PbSn2ZnS4 (Cm), (100) plane strained biaxially by -1.5%
functional: r2SCAN+SOC
volume: 25.4 Å³/atom